Formula & Symmetry & System & Method & Result & experiment \\
\hline
CoRhF6 & R-3 & no spin & r2SCAN & density 5.32 g/cm³; atomisation energy per atom 3.89 eV atom⁻¹ & - \\
vacancy-ordered double perovskite Rb$_{2}$ZrI$_{6}$ & Fm$\bar{3}$m & - & r2SCAN+rVV10 & density 4.48 g/cm³; atomisation energy per atom 3.21 eV atom⁻¹ & - \\
Ca2VO4 & Cmce & - & r2SCAN+U & density 3.90 g/cm³; formation energy ΔE$_{cp}$ relative to the most competing phases 10 meV/atom & - \\
chromium boride (Cr$_{3}$B$_{4}$) & Immm & - & PBE & density 5.93 g/cm³; formation energy ΔE$_{cp}$ relative to the most competing phases 24 meV/atom; atomisation energy per atom 5.80 eV atom⁻¹; total density of states (TDOS) at E$_{F}$ 0.68 per eV per atom & density = 5.76 g/cm³ (theoretical density) \\
calcium cobalt phosphide (CaCo$_{2}$P$_{2}$) & I4/mmm & spin polarization neglected & r2SCAN & density 5.31 g/cm³; atomisation energy per atom 4.47 eV atom⁻¹; total density of states (TDOS) at E$_{F}$ 0.943 per eV per atom & - \\
sodium magnesium antimonide (NaMgSb) & P4/nmm & - & r2SCAN+rVV10 & density 3.46 g/cm³; formation energy ΔE$_{cp}$ relative to the most competing phases -121 meV/atom; atomisation energy per atom 2.56 eV atom⁻¹ & - \\
Na2Be2O3 & I213 & - & r2SCAN & density 2.20 g/cm³; formation energy ΔE$_{cp}$ relative to the most competing phases 75 meV/atom; atomisation energy per atom 4.87 eV atom⁻¹ & - \\
Y$_{2}$Ti$_{2}$O$_{5}$S$_{2}$ & I4/mmm & - & PBE & density 4.19 g/cm³; formation energy ΔE$_{cp}$ relative to the most competing phases -30 meV/atom; atomisation energy per atom 6.61 eV atom⁻¹ & - \\
strontium gallium fluoride (Sr$_{3}$Ga$_{2}$F$_{8}$) & I4/mmm & - & r2SCAN+rVV10 & density 4.37 g/cm³; atomisation energy per atom 4.92 eV atom⁻¹ & - \\
Mn$_{4}$AsCl$_{5}$ & Pmm2 & - & r2SCAN+U+rVV10 & density 3.35 g/cm³; formation energy ΔE$_{cp}$ relative to the most competing phases 98 meV/atom & - \\
lithium niobium nitride (LiNbN$_{2}$) & P6$_{3}$/mmc & - & r2SCAN+rVV10 & density 5.05 g/cm³; formation energy ΔE$_{cp}$ relative to the most competing phases 59 meV/atom; atomisation energy per atom 5.61 eV atom⁻¹ & - \\
TlVCl3 & Pnma & - & r2SCAN+U+rVV10 & density 4.91 g/cm³; formation energy ΔE$_{cp}$ relative to the most competing phases -19 meV/atom & - \\
Cd3In2S6 & P3m1 & - & r2SCAN+rVV10 & density 4.70 g/cm³; formation energy ΔE$_{cp}$ relative to the most competing phases 87 meV/atom; atomisation energy per atom 3.24 eV atom⁻¹ & - \\
intermetallic CeGa & Cmcm & - & PBE & density 6.82 g/cm³; formation energy ΔE$_{cp}$ relative to the most competing phases 42 meV/atom; atomisation energy per atom 3.97 eV atom⁻¹; total density of states (TDOS) at E$_{F}$ 2.36 per eV per atom & - \\
intermetallic LaAgSn & P6$_{3}$mc & - & PBE & density 7.50 g/cm³; formation energy ΔE$_{cp}$ relative to the most competing phases -64 meV/atom; atomisation energy per atom 3.97 eV atom⁻¹; total density of states (TDOS) at E$_{F}$ 0.11 per eV per atom & - \\
Eu$_{2}$ZnO$_{2}$Cl$_{4}$ & P$\bar{4}$m2 & - & r2SCAN & density 4.74 g/cm³; formation energy ΔE$_{cp}$ relative to the most competing phases 21 meV/atom; atomisation energy per atom 4.22 eV atom⁻¹; total density of states (TDOS) at E$_{F}$ 0.17 per eV per atom & - \\
KCu2VSe4 & Ama2 & - & PBE & density 4.30 g/cm³; formation energy ΔE$_{cp}$ relative to the most competing phases -4 meV/atom; atomisation energy per atom 3.68 eV atom⁻¹ & - \\
thorium platinum hydride (ThPtH$_{6}$) & P$\bar{6}$ & - & r2SCAN & density 10.13 g/cm³; formation energy ΔE$_{cp}$ relative to the most competing phases 105 meV/atom; atomisation energy per atom 3.51 eV atom⁻¹; total density of states (TDOS) at E$_{F}$ 0.07 per eV per atom & - \\
Cs$_{3}$NiO$_{2}$(O$_{2}$)$_{2}$ & P1 & - & r2SCAN+U & density 3.97 g/cm³; formation energy ΔE$_{cp}$ relative to the most competing phases 33 meV/atom & - \\
RuRh3ZnAl3 & R-3m & - & r2SCAN & density 8.74 g/cm³; atomisation energy per atom 5.26 eV atom⁻¹; total density of states (TDOS) at E$_{F}$ 0.299 per eV per atom & - \\
Rb3CrMn2P3 & Cmme & - & r2SCAN+rVV10 & density 3.93 g/cm³; atomisation energy per atom 3.21 eV atom⁻¹; total density of states (TDOS) at E$_{F}$ 0.12 per eV per atom & - \\
intermetallic Zr$_{13}$Co$_{8}$Au$_{6}$Sn$_{13}$ & R3 & - & r2SCAN & density 9.00 g/cm³; formation energy ΔE$_{cp}$ relative to the most competing phases -84 meV/atom; atomisation energy per atom 4.95 eV atom⁻¹ & - \\
cesium gallium selenide (CsGaSe$_{2}$) & C2/c & - & PBE & density 4.07 g/cm³; formation energy ΔE$_{cp}$ relative to the most competing phases -61 meV/atom; atomisation energy per atom 3.14 eV atom⁻¹ & - \\
potassium lutetium mercury fluoride (KLuHgF$_{6}$) & P$\bar{6}$ & - & r2SCAN & density 7.50 g/cm³; formation energy ΔE$_{cp}$ relative to the most competing phases 12 meV/atom; atomisation energy per atom 4.36 eV atom⁻¹ & - \\
L12 Mg3In & Pm-3m & - & r2SCAN & density 3.51 g/cm³; formation energy ΔE$_{cp}$ relative to the most competing phases -7 meV/atom; atomisation energy per atom 1.99 eV atom⁻¹; total density of states (TDOS) at E$_{F}$ 0.37 per eV per atom & - \\
yttrium zirconium oxide (Y$_{2}$Zr$_{4}$O$_{11}$) & Cm & - & PBE & density 5.66 g/cm³; formation energy ΔE$_{cp}$ relative to the most competing phases -3 meV/atom; atomisation energy per atom 7.46 eV atom⁻¹ & Zr0.8Y0.4O2.2 (alloy, cubic, Fm-3m): density = 5.75 g/cm³ (single crystal, 298 K) \\
BaCaTe2 & I41/amd & - & r2SCAN+rVV10 & density 4.74 g/cm³; atomisation energy per atom 4.33 eV atom⁻¹ & - \\
intermetallic Li$_{4}$Rh$_{2}$Cd$_{3}$Sn & R3m & - & r2SCAN+rVV10 & density 6.97 g/cm³; formation energy ΔE$_{cp}$ relative to the most competing phases 78 meV/atom; atomisation energy per atom 2.86 eV atom⁻¹; total density of states (TDOS) at E$_{F}$ 0.29 per eV per atom & - \\
strontium lutetium indium bromide (SrLuInBr$_{6}$) & P312 & - & PBE & density 3.99 g/cm³; formation energy ΔE$_{cp}$ relative to the most competing phases 3 meV/atom; atomisation energy per atom 3.51 eV atom⁻¹ & - \\
cobalt hydride (Co$_{9}$H) & R$\bar{3}$m & - & r2SCAN & density 8.93 g/cm³; atomisation energy per atom 4.46 eV atom⁻¹; total density of states (TDOS) at E$_{F}$ 0.70 per eV per atom & - \\
SbSCl & Pmc2$_{1}$ & - & r2SCAN+D4 & density 4.07 g/cm³; formation energy ΔE$_{cp}$ relative to the most competing phases 34 meV/atom & - \\
manganese vanadium oxide (MnV$_{2}$O$_{7}$) & C2/m & - & r2SCAN+U & density 2.40 g/cm³; formation energy ΔE$_{cp}$ relative to the most competing phases 59 meV/atom & - \\